Simulation summary

## InAlSb2 in Cm, +1% biaxial strain in the (100) plane, other dimensions held
LDA (VWN) results
density of electronic states g(E) within roughly 0.2 eV on either side of the Fermi level: 0.457 states/eV per atom

## AgCuAl2 in P-6m2, +3% biaxial strain in the (10-10) plane, other dimensions held
DFT-PBEsol results
density of electronic states g(E) within roughly 0.2 eV on either side of the Fermi level: 0.267 states/eV per atom
strain energy per atom: 20.80 meV atom⁻¹
average in-plane stress (tensile positive): 6.843 GPa

## Be in P63/mmc
AM05 results
density of electronic states g(E) within roughly 0.2 eV on either side of the Fermi level: 0.066 states/eV per atom

## LiIn in Fd-3m, on the lattice of LiCd
DFT-PBE results
density of electronic states g(E) within roughly 0.2 eV on either side of the Fermi level: 0.175 states/eV per atom
average electron speed at the Fermi level: 6.069 10⁵ m/s

## Fe6PtNi in P4/mmm, +2% biaxial strain in the (001) plane
optB88-vdW results
density of electronic states g(E) within roughly 0.2 eV on either side of the Fermi level: 0.977 states/eV per atom
degree of spin polarisation around E_F: -63.42 %
max. atomic spin moment m_s: 2.686 μB

## rock-salt HfC in Fm-3m, +0.5% uniaxial strain along [001]
WC results
density of electronic states g(E) within roughly 0.2 eV on either side of the Fermi level: 0.145 states/eV per atom

## PtSb in P63/mmc, on the lattice of NiSb
DFT-r2SCAN results
density of electronic states g(E) within roughly 0.2 eV on either side of the Fermi level: 0.277 states/eV per atom
average electron speed at the Fermi level: 9.889 10⁵ m/s

## ordered Sn0.125Ge0.625Si0.25 in R3m, +1.5% biaxial strain in the (0001) plane
GFN1-xTB (tight binding) results
density of electronic states g(E) within roughly 0.2 eV on either side of the Fermi level: 0.052 states/eV per atom
strain energy per atom: 4.198 meV atom⁻¹
average in-plane stress (tensile positive): 1.802 GPa